Calculated properties

Calculations on ordered Hf0.5Ti2.5N2 (C2/m, monoclinic) with r2SCAN meta-GGA yield a volume of 11.8 Å³/atom.
With r2SCAN+U, we obtain for CaAgVO4 (Pnma, orthorhombic) a theoretical band gap of 2.51 eV.